Computed values

When chalcopyrite-type zinc silicon phosphide is calculated with G₀W₀@r2SCAN (with r2SCAN's spin-orbit coupling added), the calculated difference between the direct and fundamental band gaps (G0W0+SOC) is 0.00 eV.
When wurtsalt ZnZrN2 is calculated with G₀W₀@r2SCAN (with r2SCAN's spin-orbit coupling added), the calculated difference between the direct and fundamental band gaps (G0W0+SOC) is 0.71 eV.
When ZnBeO2 [I-42d] is calculated with G₀W₀@r2SCAN (with r2SCAN's spin-orbit coupling added), the calculated difference between the direct and fundamental band gaps (G0W0+SOC) is 0.00 eV.
We ran G₀W₀@r2SCAN (with r2SCAN's spin-orbit coupling added) on LiGeTe2 [P-1] and found that its calculated difference between the direct and fundamental band gaps (G0W0+SOC) is 0.28 eV.
We ran G₀W₀@r2SCAN (with r2SCAN's spin-orbit coupling added) on AgGaTeSe [I212121] and found that its calculated difference between the direct and fundamental band gaps (G0W0+SOC) is 0.00 eV.
When Ag2CdGeSe2S2 [C2] is calculated with G₀W₀@r2SCAN (with r2SCAN's spin-orbit coupling added), the calculated difference between the direct and fundamental band gaps (G0W0+SOC) is 0.00 eV.
When BaS3 (barium trisulfide) [P-421m] is calculated with G₀W₀@r2SCAN (with r2SCAN's spin-orbit coupling added), the calculated difference between the direct and fundamental band gaps (G0W0+SOC) is 0.00 eV.
We ran G₀W₀@r2SCAN (with r2SCAN's spin-orbit coupling added) on β-NaFeO2-type magnesium tin nitride and found that its calculated difference between the direct and fundamental band gaps (G0W0+SOC) is 0.00 eV.
When ZnIn2Te4 [I-4] is calculated with G₀W₀@r2SCAN (with r2SCAN's spin-orbit coupling added), the calculated difference between the direct and fundamental band gaps (G0W0+SOC) is 0.00 eV.
When Ag3InGa2Se6 [I-4] is calculated with G₀W₀@r2SCAN (with r2SCAN's spin-orbit coupling added), the calculated difference between the direct and fundamental band gaps (G0W0+SOC) is 0.00 eV.
We ran G₀W₀@r2SCAN (with r2SCAN's spin-orbit coupling added) on MgHgSe2 [I-42d] and found that its calculated difference between the direct and fundamental band gaps (G0W0+SOC) is 0.00 eV.
We ran G₀W₀@r2SCAN (with r2SCAN's spin-orbit coupling added) on Ag2Al2SeS3 [C2] and found that its calculated difference between the direct and fundamental band gaps (G0W0+SOC) is 0.00 eV.
When LaCO [C2/m] is calculated with G₀W₀@r2SCAN (with r2SCAN's spin-orbit coupling added), the calculated difference between the direct and fundamental band gaps (G0W0+SOC) is 0.00 eV.
When Ti2SnO6 [P42/mnm] is calculated with G₀W₀@r2SCAN (with r2SCAN's spin-orbit coupling added), the calculated difference between the direct and fundamental band gaps (G0W0+SOC) is 0.00 eV.
When CaZnO2 [Pnma] is calculated with G₀W₀@r2SCAN (with r2SCAN's spin-orbit coupling added), the calculated difference between the direct and fundamental band gaps (G0W0+SOC) is 0.07 eV.
We ran G₀W₀@r2SCAN (with r2SCAN's spin-orbit coupling added) on YAgTe2 [P-421m] and found that its calculated difference between the direct and fundamental band gaps (G0W0+SOC) is 0.04 eV.
We ran G₀W₀@r2SCAN (with r2SCAN's spin-orbit coupling added) on HgAu2Se2 [C2/m] and found that its calculated difference between the direct and fundamental band gaps (G0W0+SOC) is 0.05 eV.
When tetragonal scheelite bismuth vanadate is calculated with G₀W₀@r2SCAN (with r2SCAN's spin-orbit coupling added), the calculated difference between the direct and fundamental band gaps (G0W0+SOC) is 0.07 eV.
When Ba4In2Te2Se5 [P4/mbm] is calculated with G₀W₀@r2SCAN (with r2SCAN's spin-orbit coupling added), the calculated difference between the direct and fundamental band gaps (G0W0+SOC) is 0.02 eV.